First-principles data

MgZn4CdO6 (space group Cm) by HSE06@PBE => computed energy band gap 2.51 eV
In2GaSb3 (space group P3m1, #156) by PBE (remark: doubtful) => density of states N(E) averaged over approximately EF ± 0.4 eV 0.070 states/eV per atom
GeSi2N4 (space group P21/m, #11), neutral silicon vacancy defect (site 1 of 2), 28-atom cell by AM05 (remark: doubtful) => total magnetization of the cell 4 μ_B
MnFeNiPt5 (space group Immm, #71) by PBEsol => density of states N(E) averaged over approximately EF ± 0.4 eV 0.840 states/eV per atom, spin polarisation in the vicinity of the Fermi level -13.85 %, maximum spin magnetic moment on a single atom 3.592 μ_B, energy relative to the composition-weighted average of MnFeNi6 and MnFePt6 in their Fm-3m forms -11.01 meV atom⁻¹
Hf3ZrS4Se4 (space group P3m1), sheet, 1 layer by PBE+D3(BJ) => ionization potential 5.75 eV
ordered In0.5Ga0.5Se0.5Te0.5 (space group R3m, #160), two-dimensional crystal, 3 layers by PBE+D3(BJ) => mean distance to the closest neighbouring atom 2.635 Å, vertical distance between the top and bottom atoms 21.78 Å, avg. interlayer spacing 8.277 Å
Hf3Ge2 (space group P4/mbm, #127), substitutional aluminum on the germanium site, 1 in 12 by LAK (remark: doubtful: it includes the strain energy of another functional's geometry) => substitution energy 0.66 eV
ordered GeSb2S1.5Te2.5 (space group Pm, #6) by LDA => mean atomic volume 26.8 Å^3/atom
WMo2C3 (space group P-6m2, #187), neutral interstitial hydrogen, 24-atom cell, from the pure elements by SevenNet-0 (machine-learned potential) => E_f 1.77 eV
AgLiCl2 (space group R-3m), (10-10) surface, 6.4 Å film by PBE (remark: doubtful: it includes the strain energy of another functional's geometry) => γ_surf 0.32 J m-2
Co2Cu (space group P-3m1) by MEAM (force field) => polycrystalline shear modulus in the Voigt-Reuss-Hill approximation 70.24 GPa, Young's modulus (Voigt–Reuss–Hill average) 187.9 GPa, elastic constant C11 307.0 GPa, elastic constant C12 146.8 GPa, elastic constant C13 137.4 GPa, elastic constant C33 284.2 GPa
GaB2As3 (space group P3m1, #156), neutral interstitial fluorine, 36-atom cell by LDA => density of states N(E) averaged over approximately EF ± 0.4 eV 0.062 states/eV per atom
CdZn2O3 (space group Imm2, #44), (010) face, 20.4 Å film by PBE => ionization potential 6.05 eV
HfZr3CN3 (space group R3m), S substituting for N (site 2 of 3), 1 in 12 by r2SCAN+rVV10 => density of states N(E) averaged over approximately EF ± 0.4 eV 0.255 states/eV per atom
tetragonal cuprous mercuric iodide, (101) face, 5.6 Å film by LDA (remark: doubtful: it includes the strain energy of another functional's geometry) => γ_surf 0.18 J m-2
Sc2S2Se (space group I-4m2, #119) by LDA => formation enthalpy -1.71 eV atom⁻¹
W2MoS3Se3 (space group Cm), sheet, 2 layers by PBE+D3(BJ) => computed energy band gap 1.26 eV
RuCuAl4 (space group P4/mmm), Pt substituting for Cu, 25% Pt by r2SCAN => density of states N(E) averaged over approximately EF ± 0.4 eV 0.329 states/eV per atom
ordered In0.5Ga0.5S (space group R3m, #160) by PBEsol => hole conductivity effective mass (directional harmonic mean) 0.328 m_e
AuZnGa, (10-10) slab, about 12 Å thick (on the ordered crystal's own axes) by WC => electron work function 4.67 eV
W2MoS8O (space group Cmmm, #65) by PET-OMAD-S (machine-learned potential) (remark: doubtful: the cell and its end members may not have kept one structure) => energy relative to the composition-weighted average of W2MoO9 and W2MoS9 in their Cmmm forms 175.4 meV atom⁻¹
hexagonal nickel monoantimonide, (10-10) face, 3.4 Å film by PET-OMat-S (machine-learned potential) => γ_surf 0.82 J m-2
BN (boron nitride), two-dimensional crystal by PBEsol => EA 1.39 eV
LuScSi2O7 (space group C2, #5), neutral silicon vacancy defect, 33-atom cell by PBE => computed widest gap in the density of states around EF 3.993 eV, computed gap between the highest occupied and lowest unoccupied levels 0.126 eV